{"compound": "Tl2AlInSe4", "space_group": "I-42m", "method": "LDA (VWN)", "remark": "doubtful: it includes the strain energy of another functional's geometry", "energy of mixing from TlInSe2 and TlAlSe2 in the I4/mcm structure [meV/atom]": 3.151}